Computed values

With PBEsol, we obtain for Zr$_{5}$CrN$_{6}$ (C2/m) (remark: not the ground state) a net magnetic moment of 0.2 μB/atom.